Simulation summary

Sn on Ga's site with added H near the interface of amorphous SiO2 on β-Ga2O3(-201), 2.6 Å inside β-phase Ga2O3 from interface #1 / HSE (remark: one site in one model; not checked against measurements) / binding energy (positive if bound) relative to interstitial H 5.2 Å into the β-Ga2O3 (Fermi level at the VBM of β-Ga2O3) -0.40 eV / binding energy (positive if bound) relative to interstitial H 5.2 Å into the β-Ga2O3 (Fermi level at mid-gap of β-Ga2O3) -0.40 eV